First-principles data

Q: What does r2SCAN ΔSCF on r2SCAN+rVV10 geometries give for a surface Mo atom (bonded to O, H and 10 Mo; 1.2 Å below the adsorbate-free surface's top heavy atom) beside reacted Ta(NMe2)5 (split into C8H24N4Ta (on Mo and O) and C2H6N (on Mo)) on (110) surface of molybdenum with a 2×1 superstructure of oxygen in threefold hollows at half-monolayer coverage (surface concentration Γ = 0.89 nm⁻²) (remark: its lab check passed, but had no case like this; other products may be lower)?
A: The core-level Mo 3d5/2 binding energy (from the Fermi level, calibrated to one measured line) is 227.90 eV, the core-level Mo 3d5/2 binding-energy shift (relative to the substrate's own line) is 0.00 eV, the initial-state part of the Mo 3d5/2 shift (relative to the substrate's own line) is 0.13 eV and the final-state (screening) part of the Mo 3d5/2 shift (relative to the substrate's own line) is -0.13 eV.